Simulation summary

[DFT-HSE06] tungsten substitution for titanium at the TiSi(111)/Si(001) interface, 1.12×10¹⁴ per cm² (remark: an idealized interface; the same calculation in r2SCAN failed its lab check): substitutional impurity energy on the titanium site in the second atomic plane of TiSi, referenced to the principal interface site = 0.00 eV, energy change on moving the impurity from the main interface site to the Ti site in the bulk of TiSi = 0.50 eV
[r2SCAN with HSE06 band edges] CrSi on β-Ga2O3(100) (remark: this method failed its lab check): electron barrier height = 1.60 eV, hole barrier height = 2.59 eV